First-principles data

Crystal; Symmetry; System; Method; Remark; Isotropic hyperfine constant a(²⁵Mg) [MHz]; Anisotropic ²⁵Mg hyperfine coupling constant b (A∥ = a + 2b) [MHz]
MgO; Fm-3m; Fe on Mg's site, charge -1, spin 3/2, about D2h symmetry, nucleus: Mg with 6 O at 2.00 to 2.11 Å, 4.22 Å from the atom with the most spin, mean of 4 alike; DD-PBE0 on HSE06 geometries; the isotropic part lacks core polarization; -0.67; -0.10